First-principles data

We ran r2SCAN on Mo3WV4 (Pmmm) and found that its vanadium 3d occupation number per atom is 3.9, its mean energy of the filled vanadium 3d states measured from the Fermi level is -1.60 eV, its tungsten 5d occupation number per atom is 5.0, its mean energy of the filled tungsten 5d states measured from the Fermi level is -2.20 eV, its molybdenum 4d occupation number per atom is 5.4 and its mean energy of the filled molybdenum 4d states measured from the Fermi level is -2.13 eV.
We ran r2SCAN on Ba2AlSn3 (Cm) and found that its barium 5p occupation number per atom is 6.0, its mean energy of the filled barium 5p states measured from the Fermi level is -14.02 eV, its aluminum 3p occupation number per atom is 2.5, its mean energy of the filled aluminum 3p states measured from the Fermi level is -2.53 eV, its tin 5s occupation number per atom is 1.5 and its mean energy of the filled tin 5s states measured from the Fermi level is -7.51 eV.
We ran r2SCAN on Ti2N (R-3m) and found that its titanium 3d occupation number per atom is 2.7, its mean energy of the filled titanium 3d states measured from the Fermi level is -2.19 eV, its nitrogen 2p occupation number per atom is 4.1 and its mean energy of the filled nitrogen 2p states measured from the Fermi level is -5.58 eV.
When Pu2LaCs3Se6 (C2/m) is calculated with r²SCAN+rVV10, the plutonium 5f occupation number per atom is 5.3, the occupied Pu 5f band center relative to the valence band maximum is -0.60 eV, the selenium 4p occupation number per atom is 4.8 and the occupied Se 4p band center relative to the valence band maximum is -2.20 eV.
We ran r2SCAN on Cr3Ba8N8 (C2/m) and found that its barium 5p occupation number per atom is 6.0, its occupied Ba 5p band center relative to the valence band maximum is -13.87 eV, its chromium 3d occupation number per atom is 4.6, its occupied Cr 3d band center relative to the valence band maximum is -3.12 eV, its nitrogen 2p occupation number per atom is 4.3 and its occupied N 2p band center relative to the valence band maximum is -3.43 eV.
When Pt3Mn2Ti (Cmmm) is calculated with r2SCAN, the titanium 3d occupation number per atom is 2.8, the mean energy of the filled titanium 3d states measured from the Fermi level is -2.42 eV, the manganese 3d occupation number per atom is 5.5, the mean energy of the filled manganese 3d states measured from the Fermi level is -3.37 eV, the platinum 5d occupation number per atom is 9.0 and the mean energy of the filled platinum 5d states measured from the Fermi level is -3.99 eV.
When In6Ca2BaO12 (P-6) is calculated with r2SCAN, the barium 5p occupation number per atom is 5.9, the occupied Ba 5p band center relative to the valence band maximum is -10.96 eV, the indium 5s occupation number per atom is 0.6, the occupied In 5s band center relative to the valence band maximum is -4.32 eV, the indium 5p occupation number per atom is 0.8 and the occupied In 5p band center relative to the valence band maximum is -2.53 eV.
When GaInMgSe4 (I-4) is calculated with r²SCAN+rVV10, the indium 5s occupation number per atom is 1.0, the occupied In 5s band center relative to the valence band maximum is -5.58 eV, the indium 5p occupation number per atom is 1.6, the gallium 4s occupation number per atom is 1.0, the occupied Ga 4s band center relative to the valence band maximum is -6.75 eV and the gallium 4p occupation number per atom is 1.8.
We ran r2SCAN on GaOF (P41212) and found that its fluorine 2p occupation number per atom is 5.5 and its occupied F 2p band center relative to the valence band maximum is -3.52 eV.
When C12H10Br2 (C2/c) is calculated with r²SCAN+rVV10, the carbon 2p occupation number per atom is 3.1, the hydrogen 1s occupation number per atom is 0.7, the occupied H 1s band center relative to the valence band maximum is -5.30 eV, the bromine 4p occupation number per atom is 5.1 and the occupied Br 4p band center relative to the valence band maximum is -2.68 eV.
When In2ZrSb (P4mm) is calculated with r2SCAN, the zirconium 4d occupation number per atom is 3.2, the mean energy of the filled zirconium 4d states measured from the Fermi level is -1.95 eV, the indium 5s occupation number per atom is 1.2, the mean energy of the filled indium 5s states measured from the Fermi level is -5.24 eV, the indium 5p occupation number per atom is 1.9 and the mean energy of the filled indium 5p states measured from the Fermi level is -3.74 eV.
When SnGa2F8 (P-3m1) is calculated with r2SCAN, the gallium 4s occupation number per atom is 0.4, the occupied Ga 4s band center relative to the valence band maximum is -7.13 eV, the gallium 4p occupation number per atom is 0.6, the occupied Ga 4p band center relative to the valence band maximum is -4.76 eV, the tin 5s occupation number per atom is 1.8 and the occupied Sn 5s band center relative to the valence band maximum is -2.85 eV.
When Cs8Sb2Se (Immm) is calculated with r²SCAN+rVV10, the selenium 4p occupation number per atom is 5.4 and the occupied Se 4p band center relative to the valence band maximum is -1.90 eV.
When Cs2Si2Se5 (C2/c) is calculated with r²SCAN+rVV10, the cesium 5p occupation number per atom is 6.0, the occupied Cs 5p band center relative to the valence band maximum is -7.70 eV, the silicon 3p occupation number per atom is 2.3, the selenium 4p occupation number per atom is 4.7 and the occupied Se 4p band center relative to the valence band maximum is -1.87 eV.
When Co2NbP (Pnma) is calculated with r2SCAN, the niobium 4d occupation number per atom is 4.4, the mean energy of the filled niobium 4d states measured from the Fermi level is -3.18 eV, the cobalt 3d occupation number per atom is 7.9, the mean energy of the filled cobalt 3d states measured from the Fermi level is -2.35 eV, the phosphorus 3p occupation number per atom is 3.7 and the mean energy of the filled phosphorus 3p states measured from the Fermi level is -5.95 eV.
When Ga3Pd12Ta (P4/mmm) is calculated with r2SCAN, the tantalum 5d occupation number per atom is 3.6, the mean energy of the filled tantalum 5d states measured from the Fermi level is -3.49 eV, the palladium 4d occupation number per atom is 9.3, the mean energy of the filled palladium 4d states measured from the Fermi level is -2.88 eV, the gallium 4s occupation number per atom is 1.2 and the mean energy of the filled gallium 4s states measured from the Fermi level is -6.33 eV.
We ran r²SCAN+rVV10 on CaBi2Sb (P4/mmm) and found that its bismuth 6s occupation number per atom is 1.9, its mean energy of the filled bismuth 6s states measured from the Fermi level is -10.97 eV, its bismuth 6p occupation number per atom is 3.4, its mean energy of the filled bismuth 6p states measured from the Fermi level is -2.83 eV, its antimony 5s occupation number per atom is 1.9 and its mean energy of the filled antimony 5s states measured from the Fermi level is -9.00 eV.
When PdYGe3 (P2/m) is calculated with r2SCAN, the germanium 4p occupation number per atom is 2.8 and the mean energy of the filled germanium 4p states measured from the Fermi level is -3.61 eV.
We ran r2SCAN on Al5NiMnZr (I4mm) and found that its zirconium 4d occupation number per atom is 3.5, its mean energy of the filled zirconium 4d states measured from the Fermi level is -2.40 eV, its manganese 3d occupation number per atom is 5.9, its mean energy of the filled manganese 3d states measured from the Fermi level is -2.77 eV, its nickel 3d occupation number per atom is 8.9 and its mean energy of the filled nickel 3d states measured from the Fermi level is -2.42 eV.
We ran r²SCAN+rVV10 on UCuFrS3 (Cmcm) and found that its copper 3d occupation number per atom is 9.7, its mean energy of the filled copper 3d states measured from the Fermi level is -2.89 eV, its uranium 6d occupation number per atom is 2.5, its uranium 5f occupation number per atom is 2.9, its mean energy of the filled uranium 5f states measured from the Fermi level is -1.23 eV and its sulfur 3p occupation number per atom is 4.7.
When CuSbTe (P213) is calculated with r2SCAN, the copper 3d occupation number per atom is 9.7, the mean energy of the filled copper 3d states measured from the Fermi level is -3.60 eV, the antimony 5s occupation number per atom is 1.9, the mean energy of the filled antimony 5s states measured from the Fermi level is -9.34 eV, the antimony 5p occupation number per atom is 3.2 and the mean energy of the filled antimony 5p states measured from the Fermi level is -3.45 eV.
We ran r2SCAN on ZnPd7 (I4/mmm) and found that its palladium 4d occupation number per atom is 9.3, its mean energy of the filled palladium 4d states measured from the Fermi level is -2.55 eV, its zinc 3d occupation number per atom is 10 and its mean energy of the filled zinc 3d states measured from the Fermi level is -6.94 eV.
We ran r²SCAN+rVV10 on C8H11FeO5 (P21/m) and found that its oxygen 2p occupation number per atom is 4.8 and its occupied O 2p band center relative to the valence band maximum is -3.88 eV.
We ran r2SCAN on Y7Ge3N2 (Cmmm) and found that its nitrogen 2p occupation number per atom is 4.1 and its mean energy of the filled nitrogen 2p states measured from the Fermi level is -4.32 eV.
We ran r2SCAN on La2IrZn3 (Cm) and found that its zinc 3d occupation number per atom is 9.9 and its mean energy of the filled zinc 3d states measured from the Fermi level is -7.32 eV.
When NbTaCaO6 (P-31c) is calculated with r2SCAN, the tantalum 5d occupation number per atom is 2.3, the occupied Ta 5d band center relative to the valence band maximum is -3.35 eV, the niobium 4d occupation number per atom is 2.5, the occupied Nb 4d band center relative to the valence band maximum is -3.40 eV, the oxygen 2p occupation number per atom is 4.9 and the occupied O 2p band center relative to the valence band maximum is -1.85 eV.
We ran r2SCAN on Zn2O10Se2 (P2_1/c) and found that its zinc 3d occupation number per atom is 9.9, its occupied Zn 3d band center relative to the valence band maximum is -4.11 eV, its selenium 4p occupation number per atom is 1.4, its occupied Se 4p band center relative to the valence band maximum is -5.76 eV, its oxygen 2p occupation number per atom is 4.7 and its occupied O 2p band center relative to the valence band maximum is -2.93 eV.
When In6IrGe2 (P-62m) is calculated with r2SCAN, the iridium 5d occupation number per atom is 8.2, the mean energy of the filled iridium 5d states measured from the Fermi level is -2.70 eV, the indium 5s occupation number per atom is 1.2, the mean energy of the filled indium 5s states measured from the Fermi level is -5.10 eV, the indium 5p occupation number per atom is 1.7 and the mean energy of the filled indium 5p states measured from the Fermi level is -4.20 eV.
We ran r²SCAN+rVV10 on PaNaS3 (R-3) and found that its protactinium 6d occupation number per atom is 2.7, its protactinium 5f occupation number per atom is 1.6, its occupied Pa 5f band center relative to the valence band maximum is -0.72 eV, its sulfur 3p occupation number per atom is 4.5 and its occupied S 3p band center relative to the valence band maximum is -1.22 eV.
We ran r²SCAN+rVV10 on PaCe2K3Te6 (C2/m) and found that its potassium 3p occupation number per atom is 6.0, its mean energy of the filled potassium 3p states measured from the Fermi level is -15.32 eV, its cerium 5d occupation number per atom is 1.8, its cerium 4f occupation number per atom is 1.3, its mean energy of the filled cerium 4f states measured from the Fermi level is -0.90 eV and its protactinium 6d occupation number per atom is 2.3.
We ran r2SCAN on double perovskite MgLaNaTeO6 and found that its lanthanum 5d occupation number per atom is 1.1, its occupied La 5d band center relative to the valence band maximum is -2.43 eV, its lanthanum 4f occupation number per atom is 0.2, its occupied La 4f band center relative to the valence band maximum is -1.50 eV, its tellurium 5s occupation number per atom is 0.6 and its occupied Te 5s band center relative to the valence band maximum is -8.95 eV.
We ran r²SCAN+U on Y2CoS2O14Te2 (P-1) and found that its tellurium 5p occupation number per atom is 1.9, its occupied Te 5p band center relative to the valence band maximum is -4.42 eV, its sulfur 3p occupation number per atom is 1.2, its occupied S 3p band center relative to the valence band maximum is -7.17 eV, its oxygen 2p occupation number per atom is 4.9 and its occupied O 2p band center relative to the valence band maximum is -3.42 eV.